## CaMgSi<sub>2</sub>O<sub>6</sub> (amorphous), reaction Ca-O + H2 → Ca-H + H-O of one molecule with one Ca-O bond, at one 2.36 Å bond picked as typical, with the attacked Ca bonded to 6 O, and the leaving O to 1 Si, 1 Mg and 1 Ca at angles of 104° and 129° to the bond
r2SCAN+rVV10 results
remark: a learned potential made the glass
zero-point correction to the energy of the molecule beside the bond before it reacts (relative to the free gas and the empty glass): 0.14 eV

## Si<sub>2</sub>N<sub>2</sub>O (amorphous), reaction Si-O + H2S → Si-SH + H-O of one molecule with one Si-O bond, at one 1.63 Å bond picked for a low transition state, with the attacked Si bonded to 3 O and 1 N, and the leaving O to 2 Si at an angle of 122° to the bond
r2SCAN+rVV10 results
remark: a learned potential made the glass
zero-point correction to the energy of the molecule beside the bond before it reacts (relative to the free gas and the empty glass): 0.09 eV